Simulation summary

gaseous IrF(CO)⁻, doublet, anion of: carbonylfluoroiridium | ωB97X-D3(BJ) | R_Ir–F 2.002 Å | R_Ir–C 1.777 Å | angle subtended at Ir by C and F 180 deg
the transition state of the gas-phase ligand exchange IrF6 + Al(CH3)2Cl → IrClF5 + Al(CH3)2F, quartet path | ωB97X-D3(BJ) | bond-breaking Ir···F distance 2.68 Å | Mayer bond index of the breaking Ir···F bond 0.10 | bond-breaking Al···Cl distance 2.11 Å | Mayer bond index of the breaking Al···Cl bond 1.08 | interatomic distance R(Ir-Cl) of the incipient bond 3.11 Å | Ir–Cl Mayer bond order (forming bond) 0.19
the gas-phase ligand exchange IrF6 + Zn(C2H5)2 → Ir(C2H5)F5 + Zn(C2H5)F | ωB97X-D3(BJ) | length of the reacting Ir–F bond in the first reactant 1.83 Å | Mayer bond order of the first reactant's reacting iridium–fluorine bond 0.96 | Hirshfeld stockholder charge of the first reactant's iridium atom 0.87 e | Zn–C interatomic distance for the bond undergoing reaction in the second reactant 1.96 Å | Mayer bond order (MBO) of the reactive Zn–C bond in the second reactant 0.97 | Hirshfeld atomic charge q(Zn) in the second reactant 0.48 e
gaseous IrF3Cl⁺, singlet, cation of: chlorotrifluoroiridium | ωB97X-D3(BJ) (remark: a ground state's spin is unsure) | Ir–F interatomic distance (central atom to ligand) 1.792 Å | R_Ir–Cl 2.167 Å | angle subtended at Ir by Cl and F 100 deg | F–Ir–F valence angle 117 deg